DFT results

## monoclinic C3Nb4Ta2 [Cm, monoclinic], neutral Ta vacancy (VTa) (site 2 of 2), supercell size: 27 atoms
mBEEF results
D(E) averaged from about 0.4 eV below to about 0.4 eV above E_F: 0.472 states/eV per atom

## GeLa3N, (100)-oriented slab, ~10 Å thick, indexed on the ordered crystal's axes, outermost La replaced by Lu
HSE12s results
calculated energy gap: 0.0 eV

## monoclinic Cd2SSe4Zn3 [C2, monoclinic], neutral antisite Zn on the Cd sublattice (ZnCd), 40-atom supercell, referenced to the pure elements
DFT (PBEsol) results
defect formation energy: -0.2 eV

## tetragonal GaRuScZr [P4mm, tetragonal], (110) facet, 6.9 Å slab
HSE06 hybrid DFT results
electron work function: 4.2 eV

## CaCl2, (101) film, about 14 Å thick, with F for the outermost Cl
r2SCAN meta-GGA results
conduction band minimum below the vacuum level: 0.7 eV

## orthorhombic BaIn [Cmcm, orthorhombic], (001) facet, 5.5 Å slab
DFT (PBEsol) results
surface energy σ: 0.5 J m-2

## Zr3TiMoC5 [Cm]
r2SCAN meta-GGA results
cell parameter a: 5.586 angstrom
unit-cell parameter b: 3.225 angstrom
lattice constant c: 13.30 angstrom

## rhombohedral I6Li2Te [R-3, rhombohedral], atomically thin sheet, 2 ML
PET-MAD-S 1.6+D3(BJ) (machine-learned potential) results
cleavage energy E_cl: 0.2 J m-2

## tetragonal N5Ti2Zr3 [I4/mmm, tetragonal], neutral Zr vacancy (VZr) (site 1 of 2), 50-atom supercell, referenced to the pure elements
r2SCAN meta-GGA results
remark: doubtful
defect formation energy: 3.0 eV

## rhombohedral Cl2FrK [R-3m, rhombohedral]
HSE06 hybrid DFT results
cell parameter a: 4.752 angstrom
lattice constant c: 23.75 angstrom
ρ: 3.573 g/cm³
avg. NN distance r_NN: 3.316 angstrom
shortest interatomic contact: 3.243 angstrom

## monoclinic AgAlCuGaTe4 [C2, monoclinic]
HSE06 hybrid DFT results
average volume per atom: 29 A^3/atom

## monoclinic IrMgP [P21/c, monoclinic]
r2SCAN+rVV10 results
D(E) averaged from about 0.4 eV below to about 0.4 eV above E_F: 0.198 states/eV per atom

## Cu3Au-type Pt3Sn, Ag dopant on a Sn site (AgSn), 1 of 8 replaced
r2SCAN meta-GGA results
substitution energy E_sub: 1.5 eV

## cubic AlF6Gd [Fm-3m, cubic]
DFT (PBEsol) results
largest local spin magnetic moment μ_spin: 6.859 μ_B

## hexagonal As3CV5 [P63/mcm, hexagonal], Mo dopant on a vanadium site (Mo_V) (8-fold site), 1 of 20 replaced
r2SCAN+rVV10 results
D(E) averaged from about 0.4 eV below to about 0.4 eV above E_F: 0.808 states/eV per atom

## Fe4ZnGa [C2/m], (010) surface, 6.0 Å film
DFT (PBEsol) results
electron work function: 4.8 eV